Simulation summary

With PET-OMAD-S (machine-learned potential), we obtain for SrAuAs (P-6m2) (+2.4% (0001) biaxial strain, out-of-plane dimension fixed) a strain energy of 16.36 meV atom⁻¹ and a mean in-plane stress σ_∥ (positive = tensile) of 4.221 GPa.